r²SCAN+rVV10 gives the 6-cation-layer α-Ga2O3(0001) slab (corundum, R-3c) in vacuum (Miller indices referred to a 5.0 × 5.0 × 13.4 Å cell, 2 H2O adsorbed per 22 Å² surface cell on each side) (remark: not checked against measurements) a cation layer 1–2 spacing (surface layer = 1, avg. of both sides) of 2.042 Å, a cation layer 2–3 spacing (surface layer = 1, avg. of both sides) of 2.293 Å and a cation layer 3–4 spacing (surface layer = 1, avg. of both sides) of 2.236 Å.